According to transition-state theory on RPBE with r2SCAN+rVV10's prefactor, the isolated Bi adatom on Au(111) at an A step (square microfacet) (remark: the same calculation in r2SCAN+rVV10 missed its lab check on barriers) has a hop frequency per pathway on the terrace at 25 °C of 1.6e+10 s⁻¹ and a hop frequency per pathway on the terrace at 100 °C of 4.1e+10 s⁻¹.
At the transition-state theory on r2SCAN+rVV10 with PBEsol's prefactor level, a single Cu adatom at a densely packed step edge of Pd(100) (remark: this method missed its lab check on barriers; the slab's magnetism may be an artefact) shows a hop frequency per pathway on the terrace at 25 °C of 0.91 s⁻¹, a hop frequency per pathway on the terrace at 100 °C of 310 s⁻¹, a hop frequency per pathway on the terrace at 250 °C of 240000 s⁻¹ and a hop frequency per pathway on the terrace at 400 °C of 9.8e+06 s⁻¹.
At the transition-state theory on r2SCAN+rVV10 with PBEsol's prefactor level, a single Zn adatom at a densely packed step edge of V(110) (remark: this method missed its lab check on barriers; the program warned about an electronic state) shows a hop frequency per pathway on the terrace at 25 °C of 1.2e+09 s⁻¹, a hop frequency per pathway on the terrace at 100 °C of 5e+09 s⁻¹, a hop frequency per pathway on the terrace at 250 °C of 2.5e+10 s⁻¹ and a hop frequency per pathway on the terrace at 400 °C of 6.1e+10 s⁻¹.
According to transition-state theory on PBEsol with r2SCAN+rVV10's prefactor, a single W adatom at an A step (with a square microfacet) of Cu(111) (remark: the same calculation in r2SCAN+rVV10 missed its lab check on barriers; the adatom is metastable, as it's lower once it enters or rearranges the surface) has a hop frequency per pathway on the terrace at 25 °C of 4.4e+10 s⁻¹.
According to transition-state theory on PBEsol with r2SCAN+rVV10's prefactor, a single Mg adatom at an A step (with a square microfacet) of Re(0001) (remark: the same calculation in r2SCAN+rVV10 missed its lab check on barriers; only a scale, as the barrier is under 3 kT) has a hop frequency per pathway on the terrace at 25 °C of 1.7e+11 s⁻¹, a hop frequency per pathway on the terrace at 100 °C of 3e+11 s⁻¹, a hop frequency per pathway on the terrace at 250 °C of 5.6e+11 s⁻¹ and a hop frequency per pathway on the terrace at 400 °C of 7.9e+11 s⁻¹.
At the transition-state theory on r2SCAN+rVV10 level, the isolated Cu adatom on Mg(0001) at an A step (square microfacet) (remark: this method missed its lab check on barriers; the adatom is metastable, as it's lower once it enters or rearranges the surface; only a scale, as the barrier is under 3 kT) shows a hop frequency per pathway on the terrace at 25 °C of 1.8e+11 s⁻¹, a hop frequency per pathway on the terrace at 100 °C of 2.6e+11 s⁻¹, a hop frequency per pathway on the terrace at 250 °C of 4e+11 s⁻¹ and a hop frequency per pathway on the terrace at 400 °C of 5.1e+11 s⁻¹.
According to transition-state theory on RPBE with r2SCAN+rVV10's prefactor, an isolated Hf atom adsorbed at the B-type ledge of Al(111) (triangular microfacet geometry) (remark: the same calculation in r2SCAN+rVV10 missed its lab check on barriers; the adatom is metastable, as it's lower once it enters or rearranges the surface) has a hop frequency per pathway on the terrace at 25 °C of 2.6e+09 s⁻¹, a hop frequency per pathway on the terrace at 100 °C of 9.7e+09 s⁻¹ and a hop frequency per pathway on the terrace at 250 °C of 4.4e+10 s⁻¹.
At the transition-state theory on RPBE with r2SCAN+rVV10's prefactor level, an isolated W atom adsorbed at the B-type ledge of Os(0001) (triangular microfacet geometry) (remark: the same calculation in r2SCAN+rVV10 missed its lab check on barriers) shows a hop frequency per pathway on the terrace at 25 °C of 1.4 s⁻¹, a hop frequency per pathway on the terrace at 100 °C of 410 s⁻¹, a hop frequency per pathway on the terrace at 250 °C of 260000 s⁻¹ and a hop frequency per pathway on the terrace at 400 °C of 9.5e+06 s⁻¹.